DFT results

| Compound | Symmetry | Case | Method | Remark | Result |
|---|---|---|---|---|---|
| hydroxylated monoclinic HfO₂(1̄11) surface (2.3 terminal OH/nm², 2.3 bridging OH/nm²) | - | O atom (bonded to C, and to Hf of the surface; O-C 1.17 Å, O-surface Hf 2.52 Å; one of 2 alike) of intact adsorbed Mo(CO)6, surface coverage 0.76 nm⁻² | r2SCAN ΔSCF on r2SCAN+rVV10 geometries | not checked against measurements; a bond of the surface opens | core-level O 1s binding-energy shift (relative to O bonded to C in gaseous hexacarbonylmolybdenum) -1.58 eV; initial-state part of the O 1s shift (relative to O bonded to C in gaseous hexacarbonylmolybdenum) -0.32 eV; final-state (screening) part of the O 1s shift (relative to O bonded to C in gaseous hexacarbonylmolybdenum) -1.26 eV |
| amorphous oxide with a metal composition of In:Ga:Zn = 1:1:2 | - | Ga atom (bonded to 4 O; to 5 O without the defect; 3.97 Å from the defect) at interstitial H (charge -1; as H on metal; nearest metals Ga at 1.7 Å, In at 1.9 Å, Zn at 2.7 Å, In at 3.1 Å and Zn at 3.2 Å) | HSE06 on r2SCAN geometries | such values missed their lab check; a learned potential made the glass; usually not the lowest form at this charge | ⁷¹Ga quadrupole coupling constant (C_Q) -14.7 MHz |
| bare Mo(110) | - | reaction MoO2Cl2 → MoOCl2* + O* at a full inhibitor layer of 3-hexyne (bound by hexyne → C6H9* + ½ H2; 3.3 per nm²), 1.54 nm² cell | optB88-vdW//r2SCAN+rVV10 | not checked against measurements; other bonds change too | reaction energy with the products still adsorbed, referenced to the separated reactants -2.33 eV |
| rhodium-terminated CsCl-type RhAl(100) with an atomically flat, uncontaminated surface | - | smallest surface unit cell | r2SCAN | - | top interlayer relaxation Δd12 (negative = contraction) -14.7 % |
| reaction Ir(EtCp)(cod)* → Ir(cod)* + (EtCp)* on Al/Ir-terminated IrAl(110) | - | cod: 1,5-cyclooctadiene | r2SCAN+rVV10//rev-vdW-DF2 | the same calculation in rev-vdW-DF2 missed its lab check; the saddle is mainly another motion than the bond's breaking | activation energy from the adsorbed reactant 1.06 eV; saddle-point energy with respect to the gaseous reactant -0.09 eV |
| the gas-phase reaction ZnI2 + H2O → ZnI(OH) + HI | - | - | PBE0-D3(BJ)//ωB97M-V | not checked against measurements; the saddle lies below the separated products; the barrier from the reactants' complex may be much higher | HTS − ΣH(separated reactants) at 298 K, one step 85.3 kJ mol⁻¹ |
| MoSi₂ | #139 | unsupported (001) film with a thickness of 0.78 nm, made, 6-atomic-layer slab, both surfaces Si-terminated, unrelaxed spacing of 1.29 Å to the subsurface Mo layer, ordered Cl adlayer (9.7 atoms/nm²) on the top surface, T = 300 K, transport along [010] | r2SCAN | not checked against measurements; the adsorbed atoms are so close that they probably repel and overlap | ballistic conductance per unit width at E − EF = -0.2 eV 5.09 G₀/nm; ballistic conductance per unit width at E − EF = -0.1 eV 4.83 G₀/nm; ballistic conductance per unit width at E − EF = +0.1 eV 6.11 G₀/nm; ballistic conductance per unit width at E − EF = +0.2 eV 6.76 G₀/nm |
| clean GaAs(110) | - | N atom (in C6H18HfN3; bonded to 2 C and Hf; one of 2 alike) of the adsorbed product of the step Hf(NMe2)4 → Hf(NMe2)3* + NMe2*, surface coverage 0.74 nm⁻² | PBEsol ΔSCF on r2SCAN+rVV10 geometries | its lab check passed, but had no case like this; the product may have lower forms | N 1s binding energy (referenced to the vacuum level of the adsorbate-free surface, calibrated to one measured line) 403.34 eV |
| amorphous oxide with a metal composition of In:Ga:Zn = 1:1:4 | - | Zn atom (bonded to 3 O; to 4 O without the defect; 1.78 Å from the defect) at an O vacancy (charge 0; the missing O was bonded to 4 Zn; nearest metals Zn at 1.5 Å, Zn at 1.8 Å, Zn at 1.9 Å, Zn at 2.8 Å and Zn at 3.3 Å) | HSE06 on r2SCAN geometries | such values missed their lab check; a learned potential made the glass; the sign means little, as η is near 1 | ⁶⁷Zn quadrupole coupling constant (C_Q) -14.2 MHz |
| oxygen vacancy near the a-HfO₂/a-Al₂O₃ interface | - | 4.1 Å deep in the a-HfO₂ layer measured from interface 2, bonded to 3 Hf | HSE06 | one site in one model | total spin moment in charge state 0 0.00 Bohr magnetons; d(Hf–Hf), shortest across the vacancy in the 0 charge state 3.49 Å |
| 3C-SiC | - | O–vacancy defect pair (O_C–V_C), 3C polytype, charge +1, spin 1/2, about Cs symmetry, nucleus: O with 3 Si at 1.84 to 1.85 Å, part of the defect, 3.72 Å from the atom with the most spin | PBEsol on HSE06 geometries | - | isotropic hyperfine parameter a for ¹⁷O 2.67 MHz; anisotropic ¹⁷O hyperfine coupling constant b (A∥ = a + 2b) 0.08 MHz; e²qQ/h for ¹⁷O 6.12 MHz; integrated spin magnetization in the atom's Voronoi volume -0.001 electrons |
| LaSi₂ | #141 | stoichiometric composition | RPBE + transition-state theory with r2SCAN vibrations | the same calculation in r2SCAN missed its lab check on diffusion in compounds; leaves out a mechanism that could be faster; a lower path may exist | Arrhenius activation energy of the c-axis mass-transport diffusion coefficient of La (not the tracer coefficient) at 300 °C 3.16 eV; log₁₀ of the c-axis La diffusivity for net mass transport (not the tracer diffusivity) in cm²/s at 100 °C -43.2; log₁₀ of the c-axis La diffusivity for net mass transport (not the tracer diffusivity) in cm²/s at 300 °C -28.3; log₁₀ of the c-axis La diffusivity for net mass transport (not the tracer diffusivity) in cm²/s at 400 °C -24.1 |
| amorphous InGaZnO4 of low density (5.53 g/cm³) | - | Ga atom (bonded to 4 O; 2.89 Å from the defect) at interstitial H (charge -1; as H on metal; nearest metals Ga at 1.7 Å, Ga at 2.0 Å, Zn at 2.9 Å, Ga at 2.9 Å and Ga at 3.4 Å) | HSE06 on r2SCAN geometries | such values missed their lab check; a learned potential made the glass; usually not the lowest form at this charge; includes a lasting rearrangement of the glass | ⁷¹Ga quadrupole coupling constant (C_Q) -9.6 MHz |
| D023 Al₃Hf | #139 | - | r2SCAN+rVV10//rev-vdW-DF2 | - | heat of formation at 298 K from harmonic phonons -0.440 eV atom⁻¹ |
| adsorbed Al cluster of size n = 5 on Ag(111) | - | most stable structure located, not reacted with the substrate | RPBE | the same calculation in r2SCAN+rVV10 missed its lab check | island binding energy per atom with respect to well-separated adatoms (> 0 if bound) 0.69 eV; reaction energy for cluster(N) → cluster(N−1) + isolated adatom, all adsorbed 1.06 eV; E/atom above the bulk metal 0.44 eV; Eb = (E_slab + n E_atom − E_cluster/slab)/n 2.72 eV; binding energy relative to separate adsorbed clusters of 3 and 2 atoms (positive if bound) 1.38 eV |
| InP | #216 | intrinsic stacking fault (ISF) on (111), normal strain of −3% across the plane (negative = compressive), σ⊥ held at the resulting value and its work included | LDA on r2SCAN geometries | not checked against measurements | fault energy per unit area 31.3 mJ/m² |